HSE06-D3(BJ)//r2SCAN+rVV10 predicts that the reaction [C2H6N]* + Ru(EtCp)2 → EtCp* + [C2H6N]Ru(EtCp) (Ru(EtCp)2 = bis(ethylcyclopentadienyl)ruthenium) at a full inhibitor layer of (dimethylamino)trimethylsilane (bound by SiMe3(NMe2) → SiC3H9* + C2H6N*; 0.8 per nm²) on bare amorphous HfO2 (1.19 nm² cell) (remark: not checked against measurements; an unconfirmed saddle; one patch of a glass that a learned potential made) has a transition-state energy (relative to the separated reactants) of 2.63 eV and an activation barrier (from the adsorbed state) of 3.97 eV.